Computed values

Crystal; Space group; Case; Theory; Remark; Result; measured
CdSe; Fm-3m; -2.4% biaxial strain in the (110) plane; TASK; -; calculated band gap 0.39 eV; unstrained CdSe (α, P63mc): band gap = 1.74 eV (298 K)
ordered ZrSSe₀.₅Te₀.₅; P3m1, No. 156; -; TM; -; density of states within about 0.2 eV of the Fermi level 0.214 states/eV per atom; -
SnPtS₄; Imma, No. 74; -; PET-OMAD-S (machine-learned potential); -; formation energy -0.45 eV per atom; -
ordered Sn₀.₄Ge₀.₆Se₀.₂Te₀.₈; R3m, No. 160; -0.8% isotropic strain within the (112̄0) plane; optB88-vdW; -; calculated band gap 0.37 eV; -
SrGeSe2; Cm; -; r²SCAN-L; -; hole mass (harmonic mean over directions) 0.354 m_e; -
K₂SnHfSe₄; P2/m, No. 10; -; r2SCAN meta-GGA; doubtful: the gap is so narrow that the bands may be inverted; electron effective mass 0.57 electron masses; -
rhombohedral zinc indium sulfide; -; biaxially strained by +1.5% in the (0001) plane, cell otherwise fixed; r²SCAN+D3(BJ); without LO-TO splitting; highest zone-center phonon 366 cm⁻¹; -
Ag₈Al; I4/mmm, No. 139; -1.5% isotropic strain within the (110) plane; EAM (force field); -; lowest optical phonon at the zone centre (negative if imaginary) 90.99 cm⁻¹; -
ordered Cd₀.₅Zn₀.₅SnAs₂; I4̄, No. 82; 3 GPa; HSE06 hybrid DFT; -; calculated smallest direct gap 0.685 eV; -
ordered Mg₀.₅Cd₀.₅S; P3m1, No. 156; -; r2SCAN meta-GGA; -; "lattice constant a 4.091 Å; lattice constant c 6.627 Å; density 3.473 g/cm³; mean distance to the nearest neighbour 2.474 Å; shortest distance from Mg to its first shell of neighbours 2.449 Å; longest distance from Mg to its first shell of neighbours 2.469 Å"; -
SrCu₂O₂; I4₁/amd, No. 141; uniaxial strain ε = -0.8% along [110]; r²SCAN+D4; -; "lowest optical phonon at the zone centre (negative if imaginary) 55.28 cm⁻¹; long-wavelength refractive index (mean over directions) 2.368"; -
Ti2Sn; P63/mmc; +3% biaxial strain in the (0001) plane; DFT-LDA; -; calculated band gap 0.00 eV; -
HfTe; I4₁md, No. 109; +6.75% [110]/[001] shear strain; DFT (PBEsol); -; lowest optical phonon at the zone centre (negative if imaginary) 95.14 cm⁻¹; -
ordered CoNiAs₀.₂₅P₀.₇₅; I4mm, No. 107; -; HSE06 hybrid DFT; -; volume 11.1 Å³ per atom; -
Cd₃Mg₃S₂Se₄; P3̄m1, No. 164; -; DFT (PBEsol); -; lowest optical phonon at the zone centre (negative if imaginary) 44.22 cm⁻¹; -
ordered Ba₀.₂₅Ca₀.₇₅Se; P4/mmm, No. 123; 8 GPa; DFT (PBEsol); -; "lowest optical phonon at the zone centre (negative if imaginary) 41.21 cm⁻¹; mean electronic relative permittivity 6.299; long-wavelength refractive index (mean over directions) 2.510; birefringence (extraordinary less ordinary index) 0.006"; -